MnCo6Pt (space group P4/mmm), -0.75% biaxial strain in the (100) plane | PBEsol | lattice constant c 7.005 Å | density 11.47 g/cm³ | mean distance to the nearest neighbour 2.442 Å | shortest distance from Co to its first shell of neighbours 2.421 Å | longest distance from Co to its first shell of neighbours 2.554 Å | strain normal to the (100) plane 0.495 %
Br₆CdCs₂Pb (space group #123), under biaxial strain of -1.5% in the (100) plane | r2SCAN | lattice constant c 11.17 Å | density 4.746 g/cm³ | mean distance to the nearest neighbour 3.010 Å | shortest distance from Cd to its first shell of neighbours 2.642 Å | longest distance from Cd to its first shell of neighbours 2.919 Å | strain normal to the (100) plane 0.641 %
wurtzite magnesium oxide, under biaxial strain of +2% in the (101̄0) plane | PBE | lattice constant c 5.215 Å | density 2.700 g/cm³ | mean distance to the nearest neighbour 1.997 Å | shortest distance from O to its first shell of neighbours 1.997 Å | longest distance from O to its first shell of neighbours 2.018 Å | strain normal to the (10-10) plane -1.875 %; vs experiment: unstrained MgO (periclase, Fm-3m): density = 3.58 g/cm³ (298 K)
β-silicon nitride, under biaxial strain of -2.4% in the (101̄0) plane | PBEsol | lattice constant c 2.841 Å | density 3.279 g/cm³ | mean distance to the nearest neighbour 1.717 Å | shortest distance from Si to its first shell of neighbours 1.713 Å | longest distance from Si to its first shell of neighbours 1.739 Å | strain normal to the (10-10) plane 1.782 %; vs experiment: unstrained Si3N4 (β, P63/m): a = 7.608, c = 2.91 Å, density = 3170 kg/m³, or 3.17 g/cm³
copper indium oxide (space group #99), at a pressure of 9 GPa | PBEsol (remark: doubtful) | lattice constant c 2.925 Å | change in volume -8.502 %
hexagonal close-packed zirconium, under biaxial strain of -3% in the (101̄0) plane | PBE | lattice constant c 5.019 Å | density 6.706 g/cm³ | mean distance to the nearest neighbour 3.085 Å | shortest distance from Zr to its first shell of neighbours 3.085 Å | longest distance from Zr to its first shell of neighbours 3.277 Å | strain normal to the (10-10) plane 3.191 %; vs experiment: unstrained Zr (P63/mmc): density = 6490 kg/m³ (343 K); unstrained Zr (α, hcp, P63/mmc): a = 3.231, c = 5.148 Å (298 K)
AgCdCu (space group #74) | PBEsol (remark: doubtful) | lattice constant c 7.191 Å
CoNiSi₄ (space group #166), under biaxial strain of +0.5% in the (101̄0) plane | PBEsol | lattice constant c 18.58 Å | density 5.003 g/cm³ | mean distance to the nearest neighbour 2.294 Å | shortest distance from Co to its first shell of neighbours 2.283 Å | longest distance from Co to its first shell of neighbours 2.303 Å | strain normal to the (10-10) plane -0.416 %
YScO3 (space group P63/mmc), -1.2% biaxial strain in the (10-10) plane | PBE | lattice constant c 12.21 Å | density 4.471 g/cm³ | mean distance to the nearest neighbour 2.100 Å | shortest distance from O to its first shell of neighbours 2.051 Å | longest distance from O to its first shell of neighbours 2.308 Å | strain normal to the (10-10) plane 1.104 %; vs experiment: unstrained YScO3 (perovskite, Pnma): density = 4.931 g/cm³ (from unit-cell volume)
manganese telluride (space group #194), under biaxial strain of -1.5% in the (0001) plane | PBEsol (remark: doubtful) | lattice constant c 6.259 Å; vs experiment: unstrained MnTe (NiAs type, P63/mmc): a = 4.132, c = 6.712 Å
gallium phosphide (space group #166), under biaxial strain of +1% in the (112̄0) plane | PBEsol | lattice constant c 19.26 Å | density 4.079 g/cm³ | mean distance to the nearest neighbour 2.296 Å | shortest distance from Ga to its first shell of neighbours 2.377 Å | longest distance from Ga to its first shell of neighbours 2.473 Å | strain normal to the (11-20) plane -0.470 %; vs experiment: unstrained GaP (zinc blende, F-43m): density = 4.138 g/cm³
O₆RuSnSr₂ (space group #87), ε_[110] = +0.75%, uniaxial | PBE (remark: not the ground state) | lattice constant c 8.178 Å | density 6.154 g/cm³ | mean distance to the nearest neighbour 2.133 Å | shortest distance from Ru to its first shell of neighbours 1.980 Å | longest distance from Ru to its first shell of neighbours 2.050 Å | mean transverse strain -0.191 %